## fragmentation of surface-bound MoO(NH)(OH) into surface-bound MoO(NH) and OH on the (001) face of beta-Mo2N terminated by molybdenum and nitrogen
rev-vdW-DF2 results
remark: the program warned about an electronic state
transition-state Mo–O bond length for the bond being broken: 3.25 Å
imaginary frequency of the transition state (magnitude, rigid slab): 106 cm-1
net QTAIM charge on the adsorbate in the transition state: -1.40 e
ZPE difference between transition state and initial state: -0.03 eV

## the reaction MoOF4* → MoF4* + O* on Mo(110)
rev-vdW-DF2 results
remark: the barrier may be too low, as DFT didn't follow the whole path; it probably has a faster way to split
transition-state Mo–O bond length for the bond being broken: 2.60 Å
imaginary frequency of the transition state (magnitude, rigid slab): 48 cm-1
net QTAIM charge on the adsorbate in the transition state: -2.12 e
ZPE difference between transition state and initial state: -0.01 eV

## the reaction MoO(OH)* + H* → MoO* + H2O* on Si-terminated tetragonal MoSi2(112)
rev-vdW-DF2 results
remark: the saddle is only one stage's, and another may be higher; DFT didn't follow the whole path
transition-state Mo–O bond length for the bond being broken: 2.08 Å
dTS(O-H), forming bond: 1.39 Å
imaginary frequency of the transition state (magnitude, rigid slab): 1255 cm-1
net QTAIM charge on the adsorbate in the transition state: -0.82 e
ZPE difference between transition state and initial state: -0.07 eV